First-principles data

| Crystal | Space group | System | Method | Debye temperature from elastic constants [K] |
|---|---|---|---|---|
| NbWB4 | R3m | 1 + 1 superlattice | MACE-MPA-0 (machine-learned potential) | 752.6 |
| trigonal AlScZr | P3m1 | (2+2) SL | MACE-MPA-0 (machine-learned potential) | 414.9 |
| Sc2Ag2Cu2InGa | P-4m2 | 1 + 1 superlattice | PBEsol | 275.1 |
| hexagonal Ir3Nb2Ru3 | P-6m2 | (1+1) SL | MACE-MPA-0 (machine-learned potential) | 424.3 |
| SrCaGe2N2 | P4mm | 1 + 1 superlattice | MACE-MPA-0 (machine-learned potential) | 333.9 |
| MnFeCo2Si2 | Pmc21 | 1 + 1 superlattice | PET-OMat-S (machine-learned potential) | 517.3 |
| hexagonal Co2MoNbRu2 | P-6m2 | (1+1) SL | MACE-MPA-0 (machine-learned potential) | 463.0 |
| tetragonal Rh6SbTa | P4/mmm | (1+1) SL | PBEsol | 434.7 |
| orthorhombic AgSbSe | Pnma | - | PET-OMat-S (machine-learned potential) | 145.2 |
| Er2B3C2 | Cmmm | - | SevenNet-0 (machine-learned potential) | 392.7 |
| orthorhombic AsCaEuMgP | Cmc21 | - | MACE-MPA-0 (machine-learned potential) | 291.8 |
| Au4TiCu | Amm2 | 1 + 1 superlattice | EAM (force field) | 193.2 |
| orthorhombic AuCoCuSn | Pmmm | - | SevenNet-0 (machine-learned potential) | 164.4 |
| tetragonal AgIn3La | I4mm | - | PBEsol | 212.2 |
| B2 MoW | Pm-3m | 1 + 1 superlattice | LDA | 415.0 |
| trigonal Ba2CsKSb2 | P-3m1 | (1+1) SL | PBEsol | 170.6 |
| tetragonal Ag2Al2Cu2MnZn | P4mm | (1+1) SL | PET-OMat-S (machine-learned potential) | 295.5 |
| orthorhombic Al5GeRu6 | Cmmm | - | MACE-MPA-0 (machine-learned potential) | 536.4 |